DFT results

formula & case & method & remark & result \\
\hline
OH-covered amorphous SiO2 (4.1 nm⁻²) & etch step (*O)SiF3 + H2O(g) → *OH + SiF3(OH)(g) (H2O breaking the last Si-O back bond; once the site has reacted with 2 HF), 1.45 nm² cell, Si site starting with 1.56, 1.57 and 1.57 Å bonds to F and one 1.60 Å bond to O & transition-state theory on r²SCAN+rVV10 & this method missed its lab check on barriers; one patch of a glass that a learned potential made; one site of one small amorphous model; the surface is metastable, as it has a lower form & common logarithm of the reaction frequency per free site in s⁻¹ at 25 °C, gas supplied at 1 Torr -7.7; common logarithm of the reaction frequency per free site in s⁻¹ at 250 °C, gas supplied at 1 Torr -4.0; common logarithm of the reaction frequency per free site in s⁻¹ at 600 °C, gas supplied at 1 Torr -1.9; log10 of the rate constant (s⁻¹) from the adsorbed state at 25 °C -4.3; log10 of the rate constant (s⁻¹) from the adsorbed state at 250 °C 3.0; log10 of the rate constant (s⁻¹) from the adsorbed state at 600 °C 6.9 \\
Si(111) terminated with one H per outermost Si atom & etch step (*Si)SiBr3 + Br2(g) → *SiBr + SiBr4(g) (Br2 breaking the last Si-Si back bond), 1.15 nm^2 surface supercell & transition-state theory on RPBE//r²SCAN+rVV10 & r2SCAN+rVV10 missed its lab check on barriers; a lower path may exist & common logarithm of the reaction frequency per free site in s⁻¹ at 25 °C, gas supplied at 1 Torr -24.9; common logarithm of the reaction frequency per free site in s⁻¹ at 250 °C, gas supplied at 1 Torr -13.4; common logarithm of the reaction frequency per free site in s⁻¹ at 600 °C, gas supplied at 1 Torr -7.1 \\